Simulation summary

| Formula | Space group | System | Functional | Result |
|---|---|---|---|---|
| trigonal Zn$_3$AuRhIrZr$_3$ | P3 | Ag substituting for Ir ($\mathrm{Ag_{Ir}}$), 1 in 6 | r2SCAN+rVV10 | density of states within about 0.4 eV of the Fermi level 0.590 states/eV per atom |
| rhombohedral intermetallic LaTi$_2$Zn$_9$ | R-3m | Zr substituting for Ti ($\mathrm{Zr_{Ti}}$), 25% Zr | r2SCAN meta-GGA | density of states within about 0.4 eV of the Fermi level 0.400 states/eV per atom; spin polarisation near the Fermi level -11.43 %; net spin moment of the cell 5.942 μB; largest spin moment on one atom 1.456 μB |